Simulation summary

formula; space group; case; method; remark; result
bixbyite In2O3; Ia-3; interstitial O, in its lowest form at each charge; HSE06 hybrid DFT; not checked against measurements; "ΔEf (q = 0) at a hydrostatic volume change ΔV/V0 = -1.5% 134 meV; ΔEf (q = 0) at a hydrostatic volume change ΔV/V0 = +1.5% -130 meV; E_f(ε) − E_f(0) for charge state q = 0, biaxial strain ε = -2% in the (001) plane, most favorable orientation 127 meV; E_f(ε) − E_f(0) for charge state q = 0, biaxial strain ε = +2% in the (001) plane, most favorable orientation -211 meV; formation enthalpy change of the defect in charge state 0 with uniaxial loading along [110] to -1% strain, preferred orientation 8 meV; formation enthalpy change of the defect in charge state 0 with uniaxial loading along [110] to +1% strain, preferred orientation -63 meV"
2H-tungsten(IV) selenide; -; Ga at the W position; DD-RSH-CAM; -; "Ga–Se nearest-neighbour bond length for charge 0 2.55 Å; Ga displacement from the ideal lattice site, charge state 0 0.08 Å; Ga–Se nearest-neighbour bond length for charge -2 2.52 Å; Ga displacement from the ideal lattice site, charge state -2 0.08 Å"
ferroelectric lithium metatantalate; -; Ru at the Li position; HSE06 hybrid DFT; "less sure for a partly filled d or f shell; the host's gap is unsure"; "charge-state transition level (−/+) referenced to the VBM 4.83 eV; charge-state transition level (−/+) under the CBM 0.66 eV"
m-hafnium dioxide; -; interstitial F atom, ground-state configuration along the migration path; HSE06 hybrid DFT; not checked against measurements; "lowest principal elastic dipole moment at charge -1 and EF = Ev (positive sign: defect expands the lattice) 1.7 eV; second-largest principal value of the elastic dipole tensor Pij at q = -1 with the Fermi level at the valence band edge (positive sign for expansion) 3.5 eV; highest elastic dipole principal value for the defect with charge -1, Fermi level at the top of the valence band (expansion positive) 6.2 eV"
Mo(CO)5* on Si-terminated Mo3Si(110); -; -; rev-vdW-DF2; a bond is so stretched that an adsorbate may be little more than its pieces; longest C-O bond length in the adsorbate 1.28 Å
O vacancy filled by one H in amorphous In-Ga-Zn oxide, In:Ga:Zn atomic ratio 5:1:6; -; electron chemical potential at the CBM, 20 sampled sites that can bind excess electrons; DD-PBE0; "a learned potential made the glass; not checked against measurements"; "percentage of sites whose stable charge state is +1 95 %; percentage of sites whose stable charge state is -1 5 %"
bare copper(111) versus amorphous HfO2, OH coverage 6.7 nm⁻²; -; "initial uptake of dichlorobis(cyclopentadienyl)hafnium after the inhibitor acetylacetone (enol) (100 Pa; a layer with a one-molecule gap in each cell wherever it stays), P_prec = 10 Pa"; transition-state theory on r²SCAN+rVV10 (no better than guessing on published processes); "this method missed its lab check on sticking probabilities; first steps on ideal surfaces, not a film's selectivity; one patch of a glass that a learned potential made; the limits are for a further step that takes 1 s or no time; this approach missed its lab check on selectivity; uptake on Cu(111) is rough; uptake on HfO2 may be too low"; "lower estimate of log10 of the relative uptake rate, Cu(111) vs. HfO2, at T = 150 °C 0.1; lower estimate of log10 of the relative uptake rate, Cu(111) vs. HfO2, at T = 250 °C -2.3; lower estimate of log10 of the relative uptake rate, Cu(111) vs. HfO2, at T = 350 °C -4.0; maximum log10 ratio of uptake rates, Cu(111) over HfO2, at 150 °C (upper bound) 17.1; maximum log10 ratio of uptake rates, Cu(111) over HfO2, at 250 °C (upper bound) 16.3; maximum log10 ratio of uptake rates, Cu(111) over HfO2, at 350 °C (upper bound) 15.7"
the aqueous conversion of [Fe(NH3)(H2O)5]²⁺ (octahedral, quintet) to [Fe(NH3)(H2O)4]²⁺ (trigonal bipyramidal, quintet); -; balanced by liquid water; ωB97M-V/SMD//B3LYP-D4 with no outer waters; not checked against measurements; ΔG°(25 °C) 13.5 kJ/mol
germanium (space group Fd-3m) substitutionally doped with thallium to 6.8×10²⁰ atoms/cm³ (1.56 atomic percent); -; periodically repeated neutral dopants, lattice constants fixed at the undoped r2SCAN values, no SOC, L-point conduction band edge; r2SCAN meta-GGA; not checked against measurements; "VBM energy of the doped crystal relative to the pristine VBM, after alignment at the host cores 0.159 eV; unfolded weight at the valence band edge Ev 91 %; projection of the VBM state onto Tl 4.4 %; ΔEC on doping (host-core aligned) 0.051 eV; Bloch spectral weight of the CB edge 96 %; fraction of the conduction band edge state on thallium 0.7 %"
reaction Mo((CH3)3CN)2(N(CH3)2)2(NH2)* → Mo((CH3)3CN)2(HN(CH3)2)(N(CH3)2)(NH)* on Mo/N-terminated β-Mo2N(001); -; -; rev-vdW-DF2; "this method missed its lab check; the program warned about an electronic state; a much lower path may exist"; barrier height from the adsorbed reactant to the transition state 2.20 eV
the gas-phase dissociative electron attachment e⁻ + ZnCl2(PH3) → ZnCl(PH3) + Cl⁻; -; -; r²SCAN-D4//ωB97X-D3(BJ); not checked against measurements; thermochemical threshold at 0 K 0.93 eV
the gas-phase dissociative electron attachment e⁻ + Hhfac → CF3C(OH)CHCO + CF3⁻; -; parent molecule: hexafluoroacetylacetone (enol); PBE0-D3(BJ)//ωB97X-D3(BJ); not checked against measurements; thermochemical threshold at 0 K 2.13 eV
CH3CH2CH3(a) → CH3CH2CH2(a) + H(a) on the Si-terminated (111) face of CoSi2; -; -; optB88-vdW//rev-vdW-DF2; the same calculation in rev-vdW-DF2 missed its lab check; "barrier height from the adsorbed reactant to the transition state 1.39 eV; transition-state energy referenced to the vapor-phase reactant 1.02 eV"
Si(100)-(2×1):F with one F per dimer Si atom; -; one impact of a neutral 15 eV Ar atom, incident along the normal, aimed at a point 0.1 Å from the highest Si atom, on a line that passes 0.59 Å from F 1.5 Å above the top and 0.10 Å from Si at the top, slab at 0 K; PBEsol on r²SCAN geometries; "not checked against measurements; one trajectory, not a mean"; energy of the relaxed post-impact slab and all outgoing species at rest, relative to the initial slab plus the isolated projectile 2.55 eV
gaseous TiMeF2; -; name: difluoro(methyl)titanium; CCSD(T)//ωB97X-D3(BJ); not checked against measurements; "first vertical ionization energy 8.80 eV; adiabatic IE 8.36 eV"
gaseous Ru(MeCp)H; -; name: hydrido(methylcyclopentadienyl)ruthenium; ωB97M-V//ωB97X-D3(BJ); not checked against measurements; "first vertical ionization energy 7.25 eV; adiabatic IE 6.94 eV; vertical electron affinity 0.27 eV"
pristine W(110); -; (ethylcyclopentadienyl)(pyrrolyl)ruthenium adsorbed, slab cell with a surface area of 1.13 nm²; transition-state theory on r²SCAN+rVV10; "crowded by its periodic images; the adsorbed molecule has a nearly broken bond"; "Ea(molecular desorption, 250 °C) in the Arrhenius rate law 5.57 eV; log10 of the pre-exponential factor for molecular desorption in s⁻¹ at 250 °C 18.5; base-10 logarithm of the rate constant for desorption of the intact molecule in s⁻¹ at 150 °C -47.8; base-10 logarithm of the rate constant for desorption of the intact molecule in s⁻¹ at 250 °C -35.1; base-10 logarithm of the rate constant for desorption of the intact molecule in s⁻¹ at 350 °C -26.6; base-10 logarithm of the rate constant for desorption of the intact molecule in s⁻¹ at 450 °C -20.4"
gaseous NbO(OH); -; name: hydroxooxoniobium; ωB97X-D3(BJ); -; zero-point vibrational energy 0.416 eV
atomic Br adsorbed on Si-terminated C49-TiSi2(021) (axes a < c < b); -; -; detailed balance with unit sticking on optB88-vdW//rev-vdW-DF2; the same calculation in rev-vdW-DF2 missed its lab check on binding energies; "lg(k_des/s⁻¹) at T = 200 °C -19.9; lg(k_des/s⁻¹) at T = 300 °C -14.0; lg(k_des/s⁻¹) at T = 400 °C -9.8"
amorphous In-Ga-Zn oxide (In:Ga:Zn = 2:1:3); -; "Zn atom (with a share of the trapped electrons; neighbours O at 2.04, 2.04 and 2.07 Å; nearest metal Zn at 2.43 Å; 3.61 Å from the defect) at interstitial H (charge -1; as a hydroxyl; nearest metals Zn at 2.3 Å, Zn at 2.4 Å, Zn at 2.5 Å, In at 2.5 Å and Zn at 2.7 Å)"; HSE06 ΔSCF on r²SCAN geometries; "not checked against measurements; a learned potential made the glass; it may ionize in a larger cell; metals trap two of the electrons, and in HSE06 such forms are almost never as stable as charge +1; includes a lasting rearrangement of the glass; without the cell's charged background, about 0.2 eV higher per unit of positive charge"; XPS chemical shift ΔEb of the Zn 2p level relative to its mean in the defect-free film -0.50 eV
tetragonal (P42/nmc) HfO2 with La on 12.5% of the cation sites and compensating vacancies on 3.12% of the O sites, with the dopants clustered on neighbouring sites; -; no external stress, supercell composition Hf28La4O62; r²SCAN+rVV10; the tetragonal cell is distorted, and is tetragonal only on average; "mean qB(La) 2.15 e; mean qB(Hf) 2.72 e; mean qB(O) -1.37 e"
adsorbed AlClI on Al/Co-terminated CoAl(110); -; -; r²SCAN+rVV10//rev-vdW-DF2; "the same calculation in rev-vdW-DF2 missed its lab check; a bond is so stretched that an adsorbate may be little more than its pieces; some starts fell apart, so it may be short-lived; the slab's lower magnetic state isn't used"; E_f (vs. Al(s), HCl(g), HI(g), H2(g)) -4.99 eV
gas-phase dissociative electron attachment e⁻ + Mo(NtBu)(NMe2) → Mo(NMe2) + NtBu⁻; -; -; PBE0-D3(BJ)//ωB97X-D3(BJ); not checked against measurements; thermochemical threshold at 0 K 4.36 eV
the gas-phase ligand exchange SiHCl3 + BH3 → SiH2Cl2 + BH2Cl; -; -; PW6B95-D3(BJ)//ωB97X-D3(BJ); not checked against measurements; ΔrH(298 K) -8.2 kJ/mol
amorphous InGaZnO4 of low density (5.53 g/cm³); -; "O atom (bonded to 3 In; to 3 In and 1 Ga without the defect; 2.94 Å from the defect) at an O vacancy (charge +2; the missing O was bonded to 2 In and 1 Ga; nearest metals In at 2.5 Å, Ga at 3.0 Å, In at 3.0 Å, Zn at 3.1 Å and In at 3.3 Å)"; r2SCAN meta-GGA; "not checked against measurements; a learned potential made the glass; without the cell's charged background, about 0.2 eV higher per unit of positive charge; with the core hole its sign may differ"; "initial-state O 1s binding energy relative to the average for oxygen in the defect-free film -0.58 eV; O 1s binding energy shift without final-state effects, relative to the same atom in the absence of the defect -0.67 eV"
reaction Al(N(CH3)2)2* + TiCpCl3* → Al(N(CH3)2)2Cl* + TiCpCl2* on Al-terminated Al3Ti(110); -; -; harmonic transition-state theory on r²SCAN+rVV10//rev-vdW-DF2; "the same calculation in rev-vdW-DF2 missed its lab check on barriers; may include the slab's own magnetism"; "log10 of the site-normalized forward rate constant in s⁻¹ at unit coverages, 200 °C 10.5; log10 of the site-normalized forward rate constant in s⁻¹ at unit coverages, 300 °C 10.6; log10 of the site-normalized forward rate constant in s⁻¹ at unit coverages, 400 °C 10.7; log10 kb (s⁻¹ per site, unit coverages) at 300 °C 1.6"
a-Al2O3 (7.2 OH/nm²); -; reaction O-H* + MoO2Br2 → O-MoO2Br* + HBr, 1.11 nm² supercell, gas pressure 10 Pa; transition-state theory on HSE06-D3(BJ)//r²SCAN+rVV10; "r2SCAN+rVV10 missed its lab check on sticking probabilities; includes a surface proton's move; one patch of a glass that a learned potential made; other bonds change too; the slab has a lower form"; "activation energy for reaction out of the adsorbed state from the Arrhenius equation at 250 °C 0.64 eV; log10 of the first-order rate constant for reaction of the adsorbed species, in s⁻¹, at 250 °C 7.2"
(Hf, C)-codoped zb-Al0.75Sc0.25N (Hf on 8.33% of cation sites, C on 8.33% of anion sites); -; 0 GPa, Al32Sc12Hf4C4N44 quasirandom supercell, single configuration; GGA-PBEsol; not checked against measurements; ΔE relative to wurtzite 128.4 meV per formula unit
magnesia (MgO); Fm-3m; pair made of a Mg-site vacancy and an interstitial H atom, charge 0, spin 1/2, about C4v symmetry, nucleus: Mg with 6 O at 2.04 to 2.15 Å, 2.14 Å from the atom with the most spin, mean of 4 alike; DD-PBE0 on HSE06 geometries; "HSE06, which gave the structure, may spread the hole too far; the isotropic part lacks core polarization"; "isotropic part of the ²⁵Mg hyperfine tensor 2.04 MHz; axial component b of the ²⁵Mg hyperfine tensor (A∥ = A_iso + 2b) -0.25 MHz"
isolated neutral K–Nb atom pair; -; lowest state identified, atoms colliding head-on, vs. initial relative kinetic energy; scalar-relativistic ωB97M-V; not checked against measurements; "apsis of the collision at 1000 eV 0.561 Å; apsis of the collision at 3000 eV 0.384 Å"
a-SiO2 (4.1 OH/nm²); -; "reaction O-H* + HfCp2Cl2 → O-Hf(C5H5)2Cl* + HCl (HfCp2Cl2 = dichlorobis(cyclopentadienyl)hafnium) at a full inhibitor layer of bis(dimethylamino)dimethylsilane (bound by SiMe2(NMe2)2 + H* → SiC4H12N* + C2H7N; 2.1 per nm²), slab cell with a surface area of 1.45 nm²"; r²SCAN+rVV10; "an unconfirmed saddle; one patch of a glass that a learned potential made; the slab has a lower form"; "H–Cl distance between the reacting atoms in the transition state 1.43 Å; Hf–O distance between the reacting atoms in the transition state 2.18 Å; O–H distance between the reacting atoms in the transition state 1.37 Å; Hf–Cl distance between the reacting atoms in the transition state 3.65 Å"
gas-phase reaction Rh(EtCp)(CO)2 → Rh(CO)2 + EtCp; -; -; r²SCAN-D4//PBE0-D3(BJ); not checked against measurements; reaction enthalpy for bond cleavage at 298 K 358.3 kJ/mol